- TaMo2CuAl7 in Cm, neutral Al vacancy (next to 7 Al, 3 Mo and 2 Ta), 33-atom cell, from the pure elements: GGA-PBEsol formation energy 2.19 eV
- HfTiSi4 in P2/c: GGA-PBE lattice constant a 6.082 Å, lattice constant b 4.932 Å, lattice constant c 6.086 Å
- Hf₂SSe₂Te in P3m1, neutral interstitial hafnium (Hfᵢ), relative to the pure elements, supercell of 24 atoms: r²SCAN+D3(BJ) formation energy -0.86 eV
- TiCo, slab model of the (110) surface, ≈8 Å thick, Ti → Zr substitution at the outermost Ti sites: r²SCAN work function 3.53 eV
- KRb₃H₂F₂ in I4/mmm, neutral rubidium monovacancy (V_Rb) (next to 4 F and 2 H), relative to the pure elements, supercell of 32 atoms: r²SCAN+D3(BJ)-ATM (remark: doubtful: it includes the strain energy of another functional's geometry) formation energy 3.81 eV
- TiZr₂S₃Se₃ in R3, two-dimensional crystal, layer number N = 1: LDA (remark: doubtful) ionization potential 5.83 eV
- Si₁₂C₁₀SnGe in Amm2: MACE-MPA-0 (machine-learned potential) formation energy -0.01 eV per atom
- (110) B2 RuSc surface, 4.5 Å thin film: SevenNet-l3i5 (machine-learned potential) surface energy 1.43 J/m²
- Mg4Ag3Au in Im-3m: SevenNet-l3i5 (machine-learned potential) bulk modulus 66 GPa
- monoclinic Cu₂GeS₃: r²SCAN+D3(BJ)-ATM volume 18.0 Å³ per atom
- (101̄0) wurtzite GaAs surface, 6.9 Å thin film: revPBE+D3(BJ) ionization potential 4.82 eV [experiment: GaAs (F-43m): ionisation energy 5.4 eV]
- rutile CrO₂ in P4₂/mnm, scandium on the chromium site (Sc_Cr), sublattice concentration 1/8: r²SCAN substitution energy -2.13 eV
- Ta₂LiNaO₆ in R3: LDA (remark: doubtful: it includes the strain energy of another functional's geometry) formation energy -2.98 eV per atom
- AgSiF₆ in P1̄, two-dimensional crystal, layer number N = 1: PBE+D3 (remark: doubtful: it includes the strain energy of another functional's geometry) formation energy -2.24 eV per atom
- CdAl2 in Immm, (100) surface, 13.0 Å film: LDA (remark: doubtful) density of states within about 0.2 eV of the Fermi level 0.376 states/eV per atom
- (112̄0) HgK₄P₂ surface in R3̄m, 8.4 Å thin film: HSE06@PBE calculated band gap 0.95 eV